Computed values

Within r²SCAN, Mn2TiS4 (No. 8) is found to have a shortest distance from S to its first shell of neighbours of 2.403 Å and a longest distance from S to its first shell of neighbours of 2.665 Å.
Within PET-OMat-S (machine-learned potential), SrPtSn2Ge (No. 107) (remark: without LO-TO splitting) is found to have a highest zone-center phonon of 199 cm-1.
GaAl4B3As8 (No. 8) was studied in r²SCAN, where its mean distance from the As site to its first shell of neighbours equals 2.273 Å.
VMo3 (No. 225) was studied in TPSS, where its calculated band gap equals 0.0 eV.
Within PET-OMat-S (machine-learned potential), In2B2Al3Sb7 (R3m) is found to have a bulk modulus of 50 GPa.
MnFePdNi (No. 10) was studied in r²SCAN (remark: not the ground state), where its lowest optical phonon at the zone centre (negative if imaginary) equals 61.83 cm⁻¹.
Within PET-OMat-S (machine-learned potential), Hf2Fe6B (No. 225) is found to have a lowest optical phonon at the zone centre (negative if imaginary) of 59.02 cm⁻¹.
Pt2Pd5 (No. 12) (+1% biaxial strain in the (001) plane) was studied in EAM (force field), where its volume equals 15 Å³/atom.
Within r2SCAN+D3(BJ), C22H17N (No. 5) (at 2 GPa) is found to have a calculated band gap of 2.8 eV.
Sn2SeO5 (P-421c) was studied in HSE, where its formation energy equals -1.0 eV/atom.
Zr2Ti2CrN5 (No. 8) (spins up-up-down) was studied in GGA-PBEsol, where its largest spin moment on one atom equals 1.871 μB, its energy relative to the parallel start equals 113.8 meV per Cr atom, its density of states within about 0.4 eV of the Fermi level equals 0.406 states/eV per atom and its spin polarisation near the Fermi level equals -1.25 %.
C18H16Cl2N4O2S2 (No. 2) was studied in r2SCAN+D3(BJ), where its formation energy equals -0.2 eV/atom.
GaB4As3PSb (No. 1) was studied in GGA-PBEsol, where its hole mass (harmonic mean over directions) equals 0.227 m_e.
Within GGA-PBEsol, Y3Pd2Ga7 (No. 166) is found to have a formation energy of -0.7 eV/atom.
Within GGA-PBEsol, MgLaZn2In (No. 5) is found to have a volume of 22 Å³/atom.
Ir3CuAl6 (P3m1) (-1% biaxial strain in the (0001) plane) was studied in r²SCAN, where its volume equals 15 Å³/atom.
Mg6Pd4ZnCdSi4 (No. 8) was studied in r²SCAN, where its calculated band gap equals 0.0 eV.
Pd3Zn (No. 225) was studied in SCAN+rVV10, where its volume equals 14 Å³/atom.
Within SevenNet-l3i5 (machine-learned potential), Mo3Mn2 (No. 123) is found to have a volume of 14 Å³/atom.
Within r²SCAN, RuCo3NiAg3 (P1) (P1 order with 40% unlike pairs) is found to have a magnetic moment of 1.0 μB/atom.
Within r2SCAN+D3(BJ), α-carbon tetrafluoride (at 2 GPa) is found to have a calculated band gap of 10.9 eV.
Within mBEEF, CdTiN2 (No. 141) (on the lattice of CdHfN2) is found to have a calculated smallest direct gap of 1.067 eV.
Within MACE-MPA-0+D3(BJ) (machine-learned potential), YScO3 (Pmn21) is found to have a formation energy of -3.6 eV/atom.
FeCo3Ge (Cmcm) (at 4 GPa) was studied in GGA-PBEsol, where its magnetic moment equals 1.3 μB/atom.